Calculated properties

* Hf2TiCo2Si3 (Cmcm): r²SCAN DOS at the Fermi level 0.57 per eV per atom
* Y2Pt4AgGe3 (P-4m2): r²SCAN DOS at the Fermi level 0.71 per eV per atom
* Ta4InGeC2 (P-6m2): r²SCAN DOS at the Fermi level 0.36 per eV per atom
* Sc2RhPtIn4 (Amm2): r²SCAN DOS at the Fermi level 0.52 per eV per atom
* CoPdO4 (P21/c): r2SCAN+U DOS at the Fermi level 0.49 per eV per atom
* Fe7Ga (I4/mmm): r²SCAN DOS at the Fermi level 0.53 per eV per atom
* La6NiSn2 (Fm-3m): r²SCAN DOS at the Fermi level 0.87 per eV per atom
* Cu6AuAl2 (P-1): r²SCAN DOS at the Fermi level 0.27 per eV per atom
* Na6AgF12 (R-3): r²SCAN DOS at the Fermi level 0.13 per eV per atom
* Eu3Pd2P4 (C2/m): r²SCAN DOS at the Fermi level 0.72 per eV per atom
* Pt2VGa (P4/mmm): r²SCAN DOS at the Fermi level 0.34 per eV per atom
* La6In2CO (Fm-3m): r²SCAN DOS at the Fermi level 0.45 per eV per atom
* Y2Pd5Ag (Pbam): r²SCAN DOS at the Fermi level 0.18 per eV per atom
* TiCu6Al6 (Immm): r²SCAN DOS at the Fermi level 0.24 per eV per atom
* Th2Pd (I4/mcm): r²SCAN DOS at the Fermi level 0.97 per eV per atom
* ZrCo6Zn5 (Cmmm): r²SCAN DOS at the Fermi level 0.56 per eV per atom
* Ba2MnPt3Sn4 (P-4m2): r²SCAN DOS at the Fermi level 0.45 per eV per atom
* KPt6AgB2 (P6/mmm): r²SCAN DOS at the Fermi level 0.32 per eV per atom
* CaIrZn (C2/m): r²SCAN DOS at the Fermi level 0.20 per eV per atom
* ErPt2Si2 (I4/mmm): r²SCAN DOS at the Fermi level 0.52 per eV per atom
* Cr4Ni15Ga (P4/mmm): r²SCAN DOS at the Fermi level 1.01 per eV per atom
* NaEu3Ti4O12 (Pm): r²SCAN DOS at the Fermi level 0.71 per eV per atom
* La6Co2Al (Immm): r²SCAN DOS at the Fermi level 0.88 per eV per atom
* Sr4MgTi3O12 (Im-3m): r²SCAN DOS at the Fermi level 0.36 per eV per atom
* Zn2In2Sn (P4/mbm): r²SCAN DOS at the Fermi level 0.42 per eV per atom
* Y2RuIrGa (Imm2): r²SCAN DOS at the Fermi level 0.52 per eV per atom
* TiPd4In3 (P4/mmm): r²SCAN DOS at the Fermi level 0.56 per eV per atom
* Sc3Ir2Zn (Cmmm): r²SCAN DOS at the Fermi level 0.52 per eV per atom
* AuTi2S4 (Fd-3m): r²SCAN DOS at the Fermi level 0.40 per eV per atom
* Ni2Te3 (R-3c): r²SCAN DOS at the Fermi level 0.56 per eV per atom
* LaPd2Sn2 (C2/m): r²SCAN DOS at the Fermi level 0.50 per eV per atom
* V4W5Mo4 (C2/m): r²SCAN DOS at the Fermi level 0.46 per eV per atom